With rev-vdW-DF2, we obtain for the reaction N2* → 2 N* on Al/Ir-terminated IrAl(110) (remark: this method missed its lab check; a much lower path may exist) an activation barrier from the adsorbed reactant of 2.89 eV and an energy of the transition state relative to the gas-phase reactant of 2.30 eV. With r2SCAN+rVV10//rev-vdW-DF2, we obtain for the reaction HCOOH* → CHOH* + O* on Co(0001) (remark: the same calculation in rev-vdW-DF2 missed its lab check; the barrier may be far too high, as the path may not begin at the reactant's lowest pose) an activation barrier from the adsorbed reactant of 0.75 eV and an energy of the transition state relative to the gas-phase reactant of -0.05 eV. Calculations on the TiSi2(111) surface reaction SiH2Cl2* → SiHCl2* + H* (C54 structure, Si-terminated slab, 8.8 at./nm² of preadsorbed Br) (simulation cell of 1.36 nm² in the surface plane) with rev-vdW-DF2 (remark: this method missed its lab check on clean surfaces' barriers; the surface itself rearranges; the layer rearranges into a lower form than its reference; the layer has a lower arrangement that the search missed; counts from the reactant's rearranged layer; the top may be too high, as its layer is in a higher form than the reactant's; the search may have missed a lower arrangement of the layer; may include a further rebuilding of the surface; the layer is metastable) yield an activation barrier from the adsorbed reactant of 1.81 eV. With RPBE//rev-vdW-DF2, we obtain for the reaction Ru(Me-amd)2(CO)* → Ru(Me-amd)(CO)* + Me-amd* on Ru/Si-terminated CsCl-type RuSi(110) (Me-amd: N,N'-dimethylacetamidinate) an activation barrier from the adsorbed reactant of 0.52 eV.